Simulation summary

- LaAgC in C2/m: r2SCAN mean Bader effective charge QB of La 1.60 e, mean Bader effective charge QB of Ag -0.52 e, mean Bader effective charge QB of C -1.08 e
- LaAuSn in P63mc: r2SCAN imaginary dielectric function ε2 (interband only) at 0.5 eV 15, imaginary dielectric function ε2 (interband only) at 0.75 eV 9.9, imaginary dielectric function ε2 (interband only) at 1 eV 12, imaginary dielectric function ε2 (interband only) at 1.25 eV 25, imaginary dielectric function ε2 (interband only) at 1.5 eV 41, imaginary dielectric function ε2 (interband only) at 2 eV 21